Crystal, Symmetry, Case, Theory, Remark, Substitution energy [eV]
Sn2Si4C5Ge, Cm, "Sb substituting for Si (site 1 of 4), 1 in 12", PBEsol+D3(BJ), doubtful: it includes the strain energy of another functional's geometry, 3.24